Q: What does PET-OMAD-S (machine-learned potential) give for ordered Ta0.5Nb0.5P (Imm2) (Imm2 configuration, 50% heteroatomic pairs)?
A: The energy relative to the Imm2 ordering with 17% unlike pairs is -2.096 meV per atom.